methylated amorphous SiO2 with 2.8 Si-CH3/nm² and 1.4 OH/nm² (model of SiOCH), tricarbonyl(trimethylenemethane)ruthenium adsorbed on a full inhibitor layer of tris(dimethylamino)(methyl)silane (bound by SiMe(NMe2)3 + H* → SiC5H15N2* + C2H7N; 0.7 per nm²), surface cell area 1.45 nm²
functional: transition-state theory on r2SCAN+rVV10
remark: not checked against measurements; one patch of a glass that a learned potential made; the slab may have a lower form; with estimated vibrations
log10 of the rate constant of molecular desorption in s⁻¹ (150 °C): 12.3

bare TiN(100), tricarbonyl(2,3-dimethylbutadiene)ruthenium adsorbed on a full inhibitor layer of trimethoxy(propyl)silane (bound by Si(nPr)(OMe)3 → SiC5H13O2* + CH3O*; 1.7 per nm²), 1.78 nm² cell
functional: transition-state theory on optB88-vdW//r2SCAN+rVV10
remark: not checked against measurements; its electronic state is in doubt; with estimated vibrations
log10 of the rate constant of molecular desorption in s⁻¹ (150 °C): 11.1
log10 of the rate constant of molecular desorption in s⁻¹ (250 °C): 12.5

bare W(110), tetrakis(dimethylamido)hafnium adsorbed on a full inhibitor layer of acetylacetone (enol) (bound by Hacac → C5H7O2* + ½ H2; 2.7 per nm²), less one molecule per cell,, 1.48 nm² cell
functional: transition-state theory on rev-vdW-DF2//r2SCAN+rVV10
remark: not checked against measurements; with estimated vibrations
log10 of the rate constant of molecular desorption in s⁻¹ (150 °C): 11.8

hydroxylated monoclinic ZrO2 (-111) surface with a bridging OH density of 4.5 nm⁻², H2 adsorbed on a full inhibitor layer of aniline (bound by aniline + OH* → C6H6N* + H2O; 2.3 per nm²), surface cell area 1.33 nm²
functional: transition-state theory on optB88-vdW//r2SCAN+rVV10
remark: r2SCAN+rVV10 missed its lab check on layers' densities and losses
log10 of the rate constant of molecular desorption in s⁻¹ (150 °C): 12.8
log10 of the rate constant of molecular desorption in s⁻¹ (250 °C): 12.8
log10 of the rate constant of molecular desorption in s⁻¹ (350 °C): 12.9
log10 of the rate constant of molecular desorption in s⁻¹ (450 °C): 12.9